Simulation summary

| formula | system | theory | remark | work function [eV] |
|---|---|---|---|---|
| CoSi₂(111) | fluorite structure, unreconstructed, terminated by a complete Si-Co-Si trilayer | LDA on rescaled PBEsol geometries | not checked against measurements | 5.3 |